Computed values

We ran r2SCAN on monoclinic Ba2TcH7 in Cm (+6.75% shear strain between [001] and [010]) and found that its calculated energy band gap is 1.8 eV.